Computed values

According to DFT-HSE06, a Ni(Hf) center in monoclinic hafnium oxide (q = -2, 2 unpaired spins) has a distance from Ni to O (the nearest O) of 1.97 Å, a stretching force constant between Ni and O (the nearest O) of 5.8 eV/Å², a distance from Ni to O (the 2nd nearest O) of 2.04 Å, a stretching force constant between Ni and O (the 2nd nearest O) of 3.5 eV/Å², a distance from Ni to O (the 3rd nearest O) of 2.09 Å and a stretching force constant between Ni and O (the 3rd nearest O) of 1.1 eV/Å².